First-principles data

monoclinic NiCo₇Ge₄ (C2/m)
functional: optPBE-vdW
mean atomic volume: 11.7 A^3/atom

tetragonal Zn₄PbS₃Te₂ (I4/mmm)
functional: r²SCAN
mean atomic volume: 21.7 A^3/atom